When SnAl4InRh6 in Amm2, orthorhombic is calculated with r2SCAN, the ΔH_f is -0.90 eV atom⁻¹.

When ReTa2RhBi12O28 in P1, triclinic is calculated with HSE06, the ΔH_f is -1.45 eV atom⁻¹.